Calculated properties

MnFeCo3Pt3 (R-3m, No. 166)
functional: PBEsol
cell volume per atom: 12.8 Å3/atom

SnSi11 (C222, No. 21)
functional: PET-OMat-S (machine-learned potential)
cell volume per atom: 16.5 Å3/atom